First-principles data

crystal; space group; system; functional; result
MgCdSe2; P-4m2; -; r2SCAN meta-GGA; "r2SCAN-BTE phonon thermal conductivity at room temperature, maximised over all directions 8.04 W/(m·K); relative increase in r²SCAN κ_lat at room temperature on removing phonon-isotope scattering 3.59 %"
tetragonal Ga2GeS; I-42d; -; HSE06 hybrid DFT; volume per atom 22.3 Å³ per atom
monoclinic potassium trifluoromethoxide; P2_1/c; (10-2)-oriented surface; r2SCAN+rVV10; γ_surf 0.24 J m⁻²
tetragonal zirconium silicon telluride; P4/nmm; -; Eliashberg theory (on r2SCAN's linear response, with PBEsol's spin-orbit correction); "Sommerfeld coefficient γ (r2SCAN, SOC-corrected where applicable) 1.91 mJ/(mol K²); r2SCAN superconducting critical temperature from the anisotropic Eliashberg equations with any spin–orbit coupling (SOC) correction applied 0.0 K; r2SCAN electron-phonon coupling constant λ including any spin-orbit correction 0.20; T_c from the isotropic Eliashberg equations using r2SCAN with any SOC correction applied 0.0 K; λ⟨ω²⟩ 159 meV²; α²F-weighted log-average phonon energy from r2SCAN, including any correction for SOC 22.6 meV"